VFe4AlSi2 (space group R-3m), R-3m atomic arrangement with 50% mixed pairs by GGA-PBEsol → electronic density of states near the Fermi level (within about 0.4 eV) 0.457 states/eV per atom, energy per atom referenced to the R-3m-ordered phase with 100% unlike pairs 40.02 meV per atom
Nb2W2S7Se (space group P3m1), +3.6% shear strain between [1-100] and [0001] by rev-vdW-DF2 → electronic density of states near the Fermi level (within about 0.4 eV) 0.382 states/eV per atom, strain energy 0.813 meV per atom, tangential stress 0.350 GPa
W2Pt4CuNi (space group P4/nmm) by BEEF-vdW → electronic density of states near the Fermi level (within about 0.4 eV) 0.690 states/eV per atom
TiWS3Se (space group P3m1) by GGA-PBEsol → electronic density of states near the Fermi level (within about 0.4 eV) 0.283 states/eV per atom